Calculated properties

When Zr5Al3C [P63/mcm] is calculated with DFT (r2SCAN), the incompressibility is 109 GPa.
We ran DFT (r2SCAN) on PtCo₃ [Pmmn] and found that its V/N is 12.0 Å³/atom.